Within CHGNet 0.3.0+D3(BJ) (machine-learned potential), In3AlS6 [Cm] (+3.6% shear strain between [100] and [010]) (remark: doubtful: the cells may differ in a second way, such as a distortion that only some of them made, so their differences needn't come from the stated change) is found to have a lowest optical phonon frequency at Γ (imaginary shown as negative) of 18.96 cm^-1.